Simulation summary

HSE predicts that SrZnGe2O6 [C2/m] has a calculated energy gap of 4.87 eV.
r²SCAN predicts that RbZr3C2O2 [R-3m] has a crystallographic density D_x of 6.07 g cm⁻³, a decomposition energy (negative if stable) of 22 meV/atom, a cohesive energy per atom of 6.73 eV per atom and a Fermi-level density of states of 0.11 per eV per atom.
PBEsol, quasi-harmonic to first order gives Zr5SiSb3 [P6_3/mcm] a mean linear thermal expansivity at 300 K calculated with the PBEsol functional of 9.1 ppm/K, a PBEsol mean coefficient of linear thermal expansion (CLTE) between 300 and 1000 K of 9.6 ppm/K, a thermodynamic Gruneisen parameter γ_th from PBEsol at T = 300 K of 1.77 and a PBEsol thermal pressure coefficient at 300 K of 3.40 MPa/K.
r²SCAN predicts that LiH [P4_2/mnm] has a crystallographic density D_x of 0.64 g cm⁻³ and a decomposition energy (negative if stable) of 39 meV/atom. As measured, LiH (Fm-3m) has a density of 0.772 g/cm³ (X-ray density).